Calculated properties

According to PBEsol, the monoclinic Y2Cu2O5(010) surface (C2/m, no. 12) (7.8 Å film) (remark: doubtful: the gap is so narrow that the bands may be crossed or inverted) has a computed band gap of 0.08 eV. According to PBEsol+DMFT, the monoclinic Mn2Fe(001) surface (C2/m, no. 12) (11.2 Å film) has a computed band gap of 0.00 eV.